First-principles data

| formula | system | theory | remark | base-10 logarithm of the per-site net rate in s⁻¹ at 150 °C, assuming no competing reactions | base-10 logarithm of the per-site net rate in s⁻¹ at 250 °C, assuming no competing reactions | base-10 logarithm of the per-site net rate in s⁻¹ at 350 °C, assuming no competing reactions | base-10 logarithm of the per-site net rate in s⁻¹ at 450 °C, assuming no competing reactions |
|---|---|---|---|---|---|---|---|
| methylated amorphous SiO2 (a model of SiOCH), with 2.8 Si-CH3 and 1.4 OH per nm² | reaction OH* + CF3C2H4SH → C3H4F3S* + H2O, 1.45 nm² cell, gas at 10 Pa | transition-state theory on rev-vdW-DF2//r2SCAN+rVV10 | this method missed its lab check on sticking probabilities; one patch of a glass that a learned potential made; the slab may have a lower form | -13.2 | -11.0 | -9.4 | -8.3 |